First-principles data

| formula | case | functional | remark | result |
|---|---|---|---|---|
| gas-phase ion-pair formation e⁻ + Zr(NMe2)2(OH)2 → Zr(NMe2)2(OH)⁺ + OH⁻ + e⁻ | - | r2SCAN-D4//ωB97X-D3(BJ) | not checked against measurements | Eth (thermochemical, 0 K) 9.12 eV |
| a-Al₂O₃ (7.2 OH/nm²) | reaction OH* + BuPO3H2 → O2P(OH)Bu* + H2O (BuPO3H2 = butylphosphonic acid), 1.11 nm² cell | rev-vdW-DF2//r2SCAN+rVV10 | not checked against measurements; one patch of a glass that a learned potential made; other bonds change too; the path is probably at a poor site; the slab has a lower form | energy change of reaction from isolated reactants to adsorbed products -1.37 eV; overall reaction energy, separated reactants to separated products -0.40 eV; product desorption energy 0.97 eV |
| amorphous In-Ga-Zn-O (In:Ga:Zn = 3:1:2) | O atom (bonded to 2 In and 2 Zn; 2.71 Å from the defect) at an O vacancy holding one H (charge +1; as H on metal; the missing O was bonded to 2 In, 1 Ga and 1 Zn; nearest metals Zn at 1.8 Å, In at 2.0 Å, In at 2.1 Å, Ga at 2.8 Å and Ga at 3.5 Å) | LAK on r2SCAN geometries | such values missed their lab check; a learned potential made the glass | nuclear quadrupole coupling constant C_Q of ¹⁷O 1.85 MHz |
| Cu(Me-amd) adsorbed on Cu(111) | Me-amd: N,N'-dimethylacetamidinate | detailed balance with unit sticking on RPBE//rev-vdW-DF2 | the same calculation in rev-vdW-DF2 missed its lab check on binding energies | log10(k_des/s⁻¹) at 200 °C 5.0; log10(k_des/s⁻¹) at 300 °C 7.5; log10(k_des/s⁻¹) at 400 °C 9.3 |
| alpha-quartz SiO₂ | Hg dopant on a Si site (Hg_Si), in its lowest form at each charge | HSE06 | the supercell may bias an open shell's anisotropy; it may have changed its form; not checked against measurements | (-1/-2) charge transition level above the VBM at +2% biaxial strain in the (001) plane 3.681 eV |
| isolated neutral B–Pt atom pair | lowest electronic state found, head-on collision, by centre-of-mass energy | scalar-relativistic LDA | not checked against measurements | internuclear separation at closest approach for E = 300 eV 0.624 Å; internuclear separation at closest approach for E = 1000 eV 0.4229 Å; internuclear separation at closest approach for E = 3000 eV 0.2771 Å |
| 4-layer stack of H-MoTe2 in AbA BcB CaC BcB stacking | sites lettered from the bottom, anions in capitals | LDA | not checked against measurements | computed band gap 0.79 eV |
| the gas-phase reaction Ta(NEt2)5 + H2S → Ta(NEt2)4(SH) + HNEt2 | - | transition-state theory on ωB97M(2)//PBE0-D3(BJ) | not checked against measurements; the barrier from the reactants' complex may be much higher | log10(k′/s⁻¹), with k′ the pseudo-first-order rate constant at 100 Pa co-reactant and 200 °C -2.7; log10(k′/s⁻¹), with k′ the pseudo-first-order rate constant at 100 Pa co-reactant and 300 °C -2.0; log10(k′/s⁻¹), with k′ the pseudo-first-order rate constant at 100 Pa co-reactant and 400 °C -1.5 |
| gas-phase reaction Pt(CO)3(SMe2) → Pt(CO)3 + Me2S | - | a collision-limit estimate on r2SCAN-D4//PBE0-D3(BJ) | not checked against measurements | log10(k∞,max/s⁻¹) at 200 °C 12.2 |
| monoclinic (P21/c) ZrO2 with Sn on 3.12% of the cation sites and uncompensated vacancies on 3.12% of the O sites | stress-free, one quasi-random Zr31SnO62 cell | r2SCAN+rVV10 | - | ρ 5.821 g/cm^3; effective polar-mode frequency 349 1/cm |
| MgO | interstitial H atom (Hᵢ), charge -1, no free-carrier scattering, 1e20 defects/cm³ | r2SCAN + T-matrix and Boltzmann transport | this method missed its lab check on dopants that give free carriers; the defect's scattering is probably a little low | phonon heat conductivity at a temperature of 200 K 58.0 W m-1 K-1; phonon heat conductivity at a temperature of 400 K 31.2 W m-1 K-1; phonon heat conductivity at a temperature of 600 K 20.8 W m-1 K-1 |
| Al(CH₃)₃I surface species on an Al₃Ti(110) slab with aluminum termination | - | rev-vdW-DF2 | - | shortest I-Al distance (adsorbate I, surface Al) 2.74 Å; longest Al-C bond length in the adsorbate 2.04 Å; intra-adsorbate Al–I bond length 2.87 Å |